We ran GGA-PBEsol on trigonal CsTlTiF6 (cesium thallium titanium fluoride) (P3m1) (remark: doubtful) and found that its conduction-band effective mass is 6.76 mₑ.
When trigonal Ga3Al3As3Sb2P (P31m) is calculated with r²SCAN, the conduction-band effective mass is 0.27 mₑ.
We ran TASK on monoclinic ordered Sn0.25Ge0.75O2 (C2/m) and found that its conduction-band effective mass is 0.26 mₑ.
When Cs2PtCl5F (I4mm) is calculated with r²SCAN, the conduction-band effective mass is 1.07 mₑ.
We ran GGA-PBE on ScBiO2Se (Cmcm) and found that its conduction-band effective mass is 0.55 mₑ.
We ran GGA-PBE on a sheet of NbMoReS6 (Cm) (3 layers) and found that its conduction-band effective mass is 0.69 mₑ.
When orthorhombic Mg2Cd4ZnHgTe8 (Imm2) is calculated with GGA-PBE, the conduction-band effective mass is 0.06 mₑ.
When a sheet of GaS (P-6m2) (4 layers) is calculated with DFT-LDA (remark: doubtful), the conduction-band effective mass is 0.47 mₑ.